Computed values

Crystal & Symmetry & System & Theory & Remark & Surface energy [J/m2] & expt. \\
\hline
SnSiO$_4$ & Cmmm & (010) surface, film thickness 13.0 Å & PBE+D3(BJ) & doubtful: it includes the strain energy of another functional's geometry & 1.48 & - \\
PbCdSeTe & R3m & (11-20) surface, film thickness 4.3 Å & r²SCAN & - & 0.17 & - \\
WTiC$_2$ & R-3m & (11-20) surface, film thickness 6.1 Å & r²SCAN & doubtful: it includes the strain energy of another functional's geometry & 3.21 & - \\
CdZn2SeTe2 & P3m1 & (11-20) surface, 4.3 Å film & PET-MAD-S 1.6 (machine-learned potential) & - & 0.23 & - \\
PdSeS & P2$_1$2$_1$2$_1$ & (010) surface, film thickness 8.6 Å & PBEsol & - & 0.62 & - \\
orthorhombic dinickel germanide & - & (010) surface, film thickness 7.7 Å & PET-OMat-S (machine-learned potential) & - & 1.57 & - \\
Cs$_2$PdPt$_2$Se$_4$ & Fmmm & (110) surface, film thickness 5.7 Å & r²SCAN & doubtful: the cells may differ in a second way, such as a distortion that only some of them made, so their differences needn't come from the stated change & 0.71 & - \\
Ga$_3$AlIn$_2$N$_6$ & P31m & (10-10) surface, film thickness 4.9 Å & PBEsol & - & 1.71 & - \\
baddeleyite-type titanium dioxide & - & (001) surface, film thickness 10.0 Å & LDA & doubtful: it includes the strain energy of another functional's geometry & 1.24 & TiO2 (rutile, P42/mnm): mean surface energy 2.2 J/m² (calorimetry) \\
In$_2$AlSb$_3$ & I-4m2 & (100) surface, film thickness 4.5 Å & MACE-MPA-0 (machine-learned potential) & - & 0.37 & - \\
SrAl$_4$ & I4/mmm & (100) surface, film thickness 6.7 Å & RPBE & doubtful: it includes the strain energy of another functional's geometry & 0.74 & - \\
B31 nickel monosilicide & - & (001) surface, film thickness 5.5 Å & revPBE & doubtful: it includes the strain energy of another functional's geometry & 1.77 & - \\
FeB-type lanthanum monosilicide & Pnma & (010) surface, film thickness 10.0 Å & WC & doubtful: it includes the strain energy of another functional's geometry & 1.09 & - \\
CsKS & F-43m & (110) surface, 5.5 Å film & PET-OMAD-S (machine-learned potential) & - & 0.17 & - \\
C1b MnPtSb & - & (110) surface, film thickness 6.6 Å & PBE & - & 1.00 & - \\
Ni$_3$Al$_4$ & C2/m & (001) surface, film thickness 12.4 Å & PBEsol & - & 2.34 & - \\